Computed values

According to r2SCAN, the S_Si-Te_Si associate in c-Si (net spin 0 μB at charge +2 and 1 μB at charge +1) (remark: depends on the cell's size; such values missed their lab check) has a relaxation energy (charge +2, from the geometry of charge +1) of 0.02 eV, a Huang Rhys factor (charge +2, from the geometry of charge +1) of 0.80, an effective phonon energy (charge +2, along the +2/+1 configuration coordinate) of 28 meV, a relaxation energy (charge +1, from the geometry of charge +2) of 0.02 eV, a Huang Rhys factor (charge +1, from the geometry of charge +2) of 0.75 and an effective phonon energy (charge +1, along the +2/+1 configuration coordinate) of 27 meV.

According to HISS, Ag on Cd's site in zinc-blende CdTe in F-43m (net spin 1 μB at charge 0 and 0 μB at charge -1) (remark: from an extrapolated curve; such values missed their lab check) has a relaxation energy (charge 0, from the geometry of charge -1) of 0.08 eV and a Huang Rhys factor (charge 0, from the geometry of charge -1) of 7.3.

According to DD-r2SCAN, a vacancy of S in zinc-blende ZnS in F-43m (net spin 0 μB at charge 0 and 1 μB at charge -1) (remark: from an extrapolated curve; such values missed their lab check) has a relaxation energy (charge -1, from the geometry of charge 0) of 0.86 eV and a Huang Rhys factor (charge -1, from the geometry of charge 0) of 51.

According to r2SCAN, v_Se in cubic ZnSe (net spin 1 μB at charge +1 and 0 μB at charge 0) (remark: one charge is never the lowest (negative U); such values missed their lab check) has a relaxation energy (charge 0, from the geometry of charge +1) of 1.25 eV.

According to r2SCAN, Ca on Ga's site next to a vacancy of Ga in wurtzite GaN in P63mc (net spin 1 μB at charge +1 and 0 μB at charge 0) (remark: the same atoms are lower as another defect; such values missed their lab check) has a relaxation energy (charge +1, from the geometry of charge 0) of 0.38 eV, a Huang Rhys factor (charge +1, from the geometry of charge 0) of 10, an effective phonon energy (charge +1, along the +1/0 configuration coordinate) of 26 meV, a relaxation energy (charge 0, from the geometry of charge +1) of 0.52 eV, a Huang Rhys factor (charge 0, from the geometry of charge +1) of 14 and an effective phonon energy (charge 0, along the +1/0 configuration coordinate) of 31 meV.

At the DD-r2SCAN level, Hg on Al's site in alpha-Al2O3 in R-3c (net spin 1 μB at charge -2 and 0 μB at charge -3) (remark: such values missed their lab check) shows a relaxation energy (charge -2, from the geometry of charge -3) of 1.48 eV, a Huang Rhys factor (charge -2, from the geometry of charge -3) of 29, an effective phonon energy (charge -2, along the -2/-3 configuration coordinate) of 42 meV, a relaxation energy (charge -3, from the geometry of charge -2) of 1.40 eV, a Huang Rhys factor (charge -3, from the geometry of charge -2) of 29 and an effective phonon energy (charge -3, along the -2/-3 configuration coordinate) of 40 meV.

At the DD-r2SCAN level, the F_O-H_i associate in HfZrO4 in Pc, no. 7 (on the O site with 1 Hf + 2 Zr neighbours at a mean 2.11 Å, net spin 0 μB at charge +2 and 1 μB at charge +1) (remark: one charge is never the lowest (negative U); the pair isn't bound at some charges; from an extrapolated curve; such values missed their lab check) shows a relaxation energy (charge +1, from the geometry of charge +2) of 0.90 eV and a Huang Rhys factor (charge +1, from the geometry of charge +2) of 20.

According to DD-r2SCAN, Ir on C's site in C in Fd-3m (net spin 0 μB at charge +1 and 1 μB at charge 0) (remark: such values missed their lab check) has a relaxation energy (charge +1, from the geometry of charge 0) of 0.33 eV, a Huang Rhys factor (charge +1, from the geometry of charge 0) of 11, an effective phonon energy (charge +1, along the +1/0 configuration coordinate) of 31 meV, a relaxation energy (charge 0, from the geometry of charge +1) of 0.29 eV, a Huang Rhys factor (charge 0, from the geometry of charge +1) of 10 and an effective phonon energy (charge 0, along the +1/0 configuration coordinate) of 28 meV.

According to HISS, N_O in rhombohedral LaAlO3 in R-3c, no. 167 (net spin 0 μB at charge +3 and 1 μB at charge +2, in a metastable form at charge +2) (remark: it has rearranged away from the named sites; one charge is never the lowest (negative U); from an extrapolated curve; such values missed their lab check) has a relaxation energy (charge +2, from the geometry of charge +3) of 1.37 eV and a Huang Rhys factor (charge +2, from the geometry of charge +3) of 39.

According to HSE06, Hf on Y's site in cubic Y2O3 in Ia-3 (on the Y site with 6 O neighbours at a mean 2.28 Å, net spin 1 μB at charge 0 and 0 μB at charge -1, in a metastable form at charge 0) (remark: a lower electronic state was found; such values missed their lab check) has a relaxation energy (charge 0, from the geometry of charge -1) of 1.26 eV, a Huang Rhys factor (charge 0, from the geometry of charge -1) of 43, an effective phonon energy (charge 0, along the 0/-1 configuration coordinate) of 25 meV, a relaxation energy (charge -1, from the geometry of charge 0) of 0.94 eV, a Huang Rhys factor (charge -1, from the geometry of charge 0) of 38 and an effective phonon energy (charge -1, along the 0/-1 configuration coordinate) of 19 meV.

According to DD-r2SCAN, vanadium on the Si site next to a missing C atom in 4H-SiC (on the hexagonal site of C and the hexagonal site of Si, net spin 2 μB at charge +1 and 1 μB at charge 0) (remark: the spin is unsure; such values missed their lab check) has a relaxation energy (charge +1, from the geometry of charge 0) of 0.50 eV, a Huang Rhys factor (charge +1, from the geometry of charge 0) of 11, an effective phonon energy (charge +1, along the +1/0 configuration coordinate) of 41 meV, a relaxation energy (charge 0, from the geometry of charge +1) of 0.50 eV, a Huang Rhys factor (charge 0, from the geometry of charge +1) of 10 and an effective phonon energy (charge 0, along the +1/0 configuration coordinate) of 42 meV.

At the HISS level, As_O in wurtzite ZnO in P6_3mc, no. 186 (net spin 0 μB at charge +5 and 1 μB at charge +4, in a metastable form at charge +5) (remark: it has rearranged away from the named sites; one charge is never the lowest (negative U); the same atoms are lower as another defect; an unsure charge correction; from an extrapolated curve; such values missed their lab check) shows a relaxation energy (charge +4, from the geometry of charge +5) of 2.15 eV.